First-principles data

Q: What does HSE06-D3(BJ)//r²SCAN+rVV10 with a CCSD(T) cluster correction give for the reaction O-H* + O-SnMe(NMe2)2* → (O)2SnMe(NMe2)* + HNMe2 (later ligand exchange; following O-H* + SnMe(NMe2)3 → O-SnMe(NMe2)2* + HNMe2; the grafted Sn is bonded to one O of the surface) on a-SiO2 slab with a surface OH concentration of 4.1 per nm² (1.45 nm² cell) (remark: r2SCAN+rVV10 missed its lab check on barriers; a higher saddle may lie on the way; one patch of a glass that a learned potential made)?
A: The activation barrier is 0.56 eV, the reverse barrier (from the adsorbed products) is 0.97 eV and the overall barrier (largest rise from any state to a later one, desorption included) is 1.02 eV.